At the r2SCAN+rVV10 level, a Cd2HgRb2Te4(0 0 1) slab (Ibam, orthorhombic) shows a surface energy σ of 0.27 J m-2.
According to DFT-r2SCAN, a Ni16Nb6Ge3As4(12-32) slab (R-3m, rhombohedral) (treated as non-magnetic) has a surface energy σ of 1.89 J m-2.